Calculated properties

formula	case	functional	remark	result
I4/mmm Ca4Sb2O(001) on P63mc GaN(10-10)	-	r2SCAN+rVV10	-	work of separation 1.03 J/m²; shortest distance across 2.33 Å; interface dipole -0.64 eV
I-42d CuBSe2(101)/Pnma Ca2GeO4(010)	-	r2SCAN+rVV10	-	work of separation 1.08 J/m²; shortest distance across 1.37 Å; interface dipole 1.67 eV
P63/mmc MnTe(11-20) grown on P63mc CdSe(10-10)	-	r2SCAN+rVV10 with HSE06 band edges	-	valence offset (film less substrate) 1.24 eV; conduction offset (film less substrate) 0.85 eV
P63/mmc RhTe(10-10) on Cmcm Sr2Ta2O7(010)	-	r2SCAN+rVV10 with HSE06 band edges	this method failed a lab check: a barrier's change between two metals on one substrate	electron barrier 1.77 eV; hole barrier 2.58 eV
Pb(001)/Li-ended LiAlO2(101)	-	r2SCAN+rVV10	-	spacing 2.13 Å
Pd2As/3C-SiC(001) interface	-	r2SCAN with HSE06 band edges	this method failed its lab check	electron barrier 0.80 eV; hole barrier 1.42 eV
SrSnO3/SrTiO3 on KTaO3(001)	-	a dielectric-dependent hybrid + spin-orbit coupling	this method failed a lab check: barrier for electrons	electron barrier from the first layer into the second -0.103 eV
Te in place of Ge at the interface of GaAs on Ge(001)	0.78×10¹⁴ per cm²	r2SCAN	-	segregation energy (from the interior of Ge) -0.24 eV
HfS2/PdSe2 van der Waals heterostructure	-	HSE06 with r2SCAN's spin-orbit shift	-	calculated lower sheet's gap 2.252 eV; calculated upper sheet's gap 2.007 eV
C2/m NbTe2(10-1)/P-3m1 CaCd2Sb2(10-11)	-	r2SCAN+rVV10	this method failed a lab check: work of separation	work of separation 0.31 J/m²
TiC/InP(110) interface	-	r2SCAN with HSE06 band edges	this method failed a lab check: a barrier's change between two contacts on one III–V crystal; this method failed a lab check: a barrier's change between two nitrides or other such compounds on Si or Ge	electron barrier 0.10 eV; hole barrier 1.23 eV
YCu5/4H-SiC(000-1) interface	-	r2SCAN with HSE06 band edges	this method failed its lab check	electron barrier 1.81 eV; hole barrier 1.32 eV
Fd-3m Mg2GeO4(111) grown on P-3m1 MgBe2N2(0001)	-	r2SCAN+rVV10 with HSE06 band edges	-	valence offset (film less substrate) -2.85 eV; conduction offset (film less substrate) -3.03 eV
Ir2P/Si(111) interface	-	r2SCAN with HSE06 band edges	this method failed its lab check	electron barrier 0.66 eV; hole barrier 0.46 eV
Pnma CuSbS2(001)/R-3m Ge4As2Te7(0001)	-	r2SCAN+rVV10	-	work of separation 0.36 J/m²; shortest distance across 3.47 Å; interface dipole 0.00 eV
AgSbO3/KNb0.5Sb0.5O3 heterostructure, coherently strained to (001)-oriented SrTiO3	-	a dielectric-dependent hybrid + spin-orbit coupling	this method failed a lab check: barrier for electrons	electron barrier from the first layer into the second 2.768 eV
Pb/AlGaAs2(001) interface	-	r2SCAN with HSE06 band edges	this method failed a lab check: a barrier's change between two contacts on one III–V crystal; this method failed a lab check: a barrier's change between two nitrides or other such compounds on Si or Ge	electron barrier 1.31 eV; hole barrier 0.43 eV
phosphorus occupying the antimony site at the boundary between the InAs layer and the underlying GaSb(001)	incorporated dose: 1.33x10^14 at/cm2	HSE06	-	segregation energy (from the interior of GaSb) -0.11 eV; shift of the band offsets (InAs less GaSb) 0.02 eV
ML arsenene on a TiSe2 electrode	-	r2SCAN+rVV10 with HSE06 band edges	this method failed a lab check: a barrier's change between two contacts, against spectra	electron barrier 1.672 eV; hole barrier 0.432 eV
AgTaO3/Sr0.5Ca0.5Hf0.5Ti0.5O3 on SrTiO3(001)	-	a dielectric-dependent hybrid + spin-orbit coupling	-	hole barrier from the first layer into the second 0.816 eV; calculated first layer's gap 3.285 eV; calculated second layer's gap 4.798 eV
amorphous Nb0.7Ti0.3O2.35 gate dielectric on 4H-SiC	-	r2SCAN with hybrid band edges	a learned potential made the glass; this method failed a lab check: barrier for electrons	electron barrier -0.207 eV
CaMg2/Si(111) interface	-	r2SCAN with HSE06 band edges	this method failed its lab check	electron barrier 0.30 eV; hole barrier 0.82 eV
Hf3Rh5/Si(001) interface	-	r2SCAN	-	interface energy 0.31 J/m²
Zr/InGaP2(110) interface	-	r2SCAN with HSE06 band edges	this method failed a lab check: a barrier's change between two contacts on one III–V crystal; this method failed a lab check: a barrier's change between two nitrides or other such compounds on Si or Ge	electron barrier 0.86 eV; hole barrier 0.87 eV